DFT results

Calculations on the gas-phase ion-pair formation e⁻ + GaMe2(OiPr) → GaMe(OiPr)⁺ + CH3⁻ + e⁻ with r2SCAN-D4//ωB97X-D3(BJ) (remark: not checked against measurements) yield a thermodynamic threshold energy at 0 K of 9.46 eV.
Calculations on C on B's site beside P on N's site in free-standing monolayer h-BN with r2SCAN+rVV10 (remark: such values missed their lab check) yield a (+/0) donor level above the valence band of 1.95 eV, a Fermi-level position of the +1/0 charge-state transition, with the vacuum level as zero of -4.09 eV, a (0/-) acceptor level above the valence band of 5.00 eV and a Fermi-level position of the 0/-1 charge-state transition, with the vacuum level as zero of -1.04 eV.
With transition-state theory on rev-vdW-DF2//r2SCAN+rVV10, we obtain for H2 adsorbed on TiN(111), with a full layer of O in the places of the next N, and H on one O in three, carrying the product of O-H* + MoO2Cl2 → O-MoO2Cl* + HCl (0.93 nm² cell, gas at 10 Pa) (remark: not checked against measurements; includes a surface proton's move) a log10 θ_eq of the intact molecule at 250 °C, neglecting reactions of -11.3.
With transition-state theory on ωB97M-V//r2SCAN+rVV10, we obtain for the reaction [C2H3O2]* + HfCl4 → Cl* + [C2H3O2]HfCl3* at a full inhibitor layer of acetic acid (bound by AcOH + OH* → C2H3O2* + H2O; 3.9 per nm²), less one molecule per cell, on amorphous Ta₂O₅ with 4.7 OH/nm² (surface cell area 1.27 nm², p = 10 Pa) (remark: not checked against measurements; from a constrained structure, not a true saddle; in the adsorbed product the ligand only bridges to the surface; one patch of a glass that a learned potential made; the product can fall back, so it assumes a further step that takes 1 s; the slab has a lower form; with estimated vibrations) a log10(r_net / s⁻¹) per site at 150 °C, competing reactions neglected of -0.8, a log10(r_net / s⁻¹) per site at 250 °C, competing reactions neglected of -0.6 and a log10(r_net / s⁻¹) per site at 350 °C, competing reactions neglected of -0.5.
Calculations on the gas-phase dissociative ionization e⁻ + MoOCl(NMe2) → MoCl(NMe2) + O⁺ + 2 e⁻ with CCSD(T)//ωB97X-D3(BJ) (remark: not checked against measurements; some of this molecule's thresholds have a large triples correction; a ground state's spin is unsure) yield a thermodynamic threshold energy at 0 K of 20.11 eV.
Calculations on the reaction Si-C + H2O → Si-OH + H-C of one molecule with one Si-C bond in hydrogenated amorphous silicon-carbon alloy (a-SiC:H) with 42 at.% H (model composition Si₄₀C₄₄H₆₀) (at one 1.88 Å bond picked as typical, with the attacked Si bonded to 4 C, and the leaving C to 2 H and 2 Si at angles of 107°, 108° and 111° to the bond, in the product) with r2SCAN+rVV10 (remark: the glass is a bond-switching model) yield a Bader charge on Si at the site of attack of 2.85 e, an atoms-in-molecules (AIM) net charge of the leaving carbon of -0.70 e, a q_Bader(O of the molecule) of -1.44 e and a QTAIM charge of the transferred H atom of -0.02 e.
Calculations on an O atom (bonded to 4 In; 3.30 Å from the defect) at interstitial H (charge -1; as a hydroxyl; nearest metals In at 2.7 Å, In at 2.8 Å, In at 2.8 Å, In at 2.8 Å and In at 2.9 Å) in amorphous ternary oxide containing indium and zinc in a mole ratio of 5 to 1 with r2SCAN (remark: not checked against measurements; a learned potential made the glass; metals trap two of the electrons, and in HSE06 such forms are almost never as stable as charge +1; includes a lasting rearrangement of the glass; without the cell's charged background, about 0.2 eV higher per unit of positive charge; with the core hole its sign may differ) yield an initial-state oxygen 1s core-electron binding energy minus its mean value in the film without defects of 0.62 eV and an O 1s binding energy shift in the initial-state approximation, relative to the same atom without the defect of 0.12 eV.
Calculations on the gas-phase dissociative electron attachment e⁻ + Li(O2CH) → Li + O2CH⁻ with PBE0-D3(BJ)//ωB97X-D3(BJ) (remark: not checked against measurements) yield a thermodynamic threshold energy at 0 K of 1.72 eV.